Computed values

Q: What does HSE06 on r2SCAN geometries give for an O atom (bonded to 4 Ga; 2.56 Å from the defect) at interstitial H (charge +1; as a hydroxyl; nearest metals Ga at 2.3 Å, Ga at 2.5 Å, Ga at 2.6 Å, In at 2.8 Å and In at 2.9 Å) in amorphous In-Ga oxide (In:Ga = 1:2) (remark: such values missed their lab check; a learned potential made the glass)?
A: The ¹⁷O quadrupolar coupling constant C_Q is 2.54 MHz.

Task: estimate the r2SCAN molecular dynamics result for the recoil ejection of CuCl from the surface of initially clean Cu(111) with 6.1 Cl atoms added per nm² (outward-normal kick to the whole CuCl group incl. shared ligands, 9 Cu-Cu and 2 Cl-Cu bonds to the surface, Cu 1.86 Å below the highest atom, 0.66 nm² cell, 0 K, single trajectory at 6.766 eV recoil).
Answer: change in potential energy ΔU at t = 125.63 fs 3.66 eV, change in potential energy ΔU at t = 147.58 fs 3.77 eV, change in potential energy ΔU at t = 176.81 fs 3.93 eV, change in potential energy ΔU at t = 203.26 fs 4.51 eV, change in potential energy ΔU at t = 243.45 fs 5.20 eV and change in potential energy ΔU at t = 292.35 fs 5.16 eV